Stillinger-Weber (force field) predicts that ordered CdSe0.5S0.5 [P3m1, No. 156] (1:1 superlattice) has a bulk modulus of 57 GPa.